DFT results

low-density amorphous InGaZnO4 (4.75 g/cm³), H atom (of a hydroxyl; nearest O at 0.994 and 3.28 Å; its O has Ga at 1.91 Å (which has 4 O), Zn at 1.93 Å (3 O); H at 1.54 Å) at two interstitial H from a split H2 (charge 0; as one H on metal and a hydroxyl; the metals nearest to either H are Zn at 1.6 Å, Ga at 2.5 Å, Zn at 2.5 Å, Ga at 3.2 Å and In at 3.7 Å) by HSE06 on r²SCAN geometries (remark: such values missed their lab check, which had only other elements; a learned potential made the glass) => quadrupolar coupling C_Q(²H) 0.220 MHz, asymmetry parameter η of the electric field gradient tensor 0.07
amorphous Ga-Zn oxide (Ga:Zn = 2:1), Ga atom (bonded to 4 O at 1.84 to 1.89 Å), defect-free, quenched sample 6 by r2SCAN meta-GGA (remark: such values missed their lab check; a learned potential made the glass) => ⁷¹Ga quadrupole coupling C_Q (eQV_zz/h) -14.8 MHz, asymmetry parameter η of the electric field gradient tensor 0.68
dissociation of adsorbed Al(C2H5)2F into adsorbed Al(C2H5)2 and F on the Al/Ru-terminated RuAl(110) surface by harmonic transition-state theory on r²SCAN+rVV10//rev-vdW-DF2 (remark: the same calculation in rev-vdW-DF2 missed its lab check on barriers; the slab's lower magnetic state isn't used) => log10 kf(200 °C) in s⁻¹ 7.2, log10 kf(300 °C) in s⁻¹ 8.5, log10 kf(400 °C) in s⁻¹ 9.4, log10 of the site-normalized backward rate constant in s⁻¹ at unit coverages, 300 °C 13.1, log10 of the reactive sticking coefficient at 300 °C 0.0
β-gallia, defect pair of a Ga vacancy defect and Ca replacing Ga, charge -1, spin 1/2, on the Ga site with 4 O at a mean 1.84 Å and the Ga site with 6 O at a mean 2.00 Å, about C1 symmetry, nucleus: Ga with 6 O at 1.93 to 2.18 Å, 2.18 Å from the atom with the most spin by HSE06 hybrid DFT (remark: the isotropic part lacks core polarization) => gallium-69 hyperfine parameter along the principal axis of weakest coupling -8.23 MHz, gallium-69 hyperfine parameter along the principal axis of second-strongest coupling -13.8 MHz, largest-magnitude principal value of the ⁶⁹Ga hyperfine tensor -13.9 MHz
the reaction HfH(cyclo[CCHCHCHCH])Cp(NH)* → HfH(cyclo[CCHCHCHCH])(NH)* + (Cp)* on Hf/N-terminated HfN(100) by optB88-vdW//rev-vdW-DF2 (remark: the same calculation in rev-vdW-DF2 missed its lab check; the saddle has no imaginary mode on a rigid slab; the barrier may be too low, as DFT didn't follow the whole path) => activation energy (Ea) relative to the adsorbed reactant state 0.90 eV
ferroelectric o-phase (Pca21) ZrO2 (111) layer between two grounded Ru (0001) contacts, 6 cation planes thick, hcp Ru strained to fit the film, abrupt single-domain model, polarization counted from cubic fluorite, with 1/2 F added for each outermost cation at its top interface, polarized away from the top interface, at the interface that the polarization points toward by r²SCAN+rVV10 (remark: not checked against measurements) => height of the first electrode layer above the film's outermost cations 2.80 Å, buckling of the interfacial electrode plane 0.15 Å, areal Bader charge density of the nearer half of the electrode -0.72 e/nm², mean O Bader charge (outermost O sites of the film) -1.27 e, z(outermost O) − z(outermost cations) in the film (z pointing outward) 0.79 Å
TiN(111) with a complete NH monolayer at the would-be N positions, F atom (in F3Ti; bonded to Ti; one of 3 alike) of the adsorbed product of the step N-H* + TiF4 → N-TiF3* + HF, coverage 1.08 per nm² by RPBE ΔSCF on r²SCAN+rVV10 geometries (remark: not checked against measurements; an idealized termination; the product may have lower forms) => ΔBE(F 1s) vs. F bonded to Ti in TiF4(g) (adsorbate-free surface work function Φ added) -5.02 eV
zinc blende SiGe (F-43m, No. 216), interstitial vanadium, an ordered alloy, charge 0, spin 1/2, about C3v symmetry, nucleus: Ge with 4 Si at 2.38 to 2.40 Å, 4.91 Å from the atom with the most spin by HSE06 hybrid DFT (remark: the ground state is unsure; the isotropic part lacks core polarization) => isotropic component of the germanium-73 hyperfine tensor -21.9 MHz, anisotropic ⁷³Ge hyperfine coupling constant b (A∥ = a + 2b) -1.59 MHz